DFT results

| compound | space group | system | theory | remark | ordinary low-field Hall coefficient R_H for B ∥ a at 295 K (negative for electrons) [×10⁻¹⁰ m³/C] | low-field Hall coefficient R_0 for H ∥ b at T = 295 K [×10⁻¹⁰ m³/C] | R_H (ordinary, B → 0, B ∥ c, T = 295 K, negative if electron-like) [×10⁻¹⁰ m³/C] | direction-averaged initial slope dρ_H/dB of the ordinary Hall resistivity at 295 K (negative if electron-like) [×10⁻¹⁰ m³/C] |
|---|---|---|---|---|---|---|---|---|
| lanthanum rhodium germanide (La3Rh4Ge4) | Immm | crystal structure from r²SCAN, cell edges a, b, c in order of increasing length | PBEsol + Boltzmann transport with a constant mean free path | the same calculation in r2SCAN missed its lab check; so anisotropic that a polycrystal's value can lie far from the mean | 8.00 | -0.790 | -3.63 | 1.19 |
| B4C4Nb7 | Immm | crystal structure from r²SCAN, cell edges a, b, c in order of increasing length | LAK + Boltzmann transport with a constant mean free path | the same calculation in r2SCAN missed its lab check; so anisotropic that a polycrystal's value can lie far from the mean | -6.91 | -6.76 | -2.61 | -5.43 |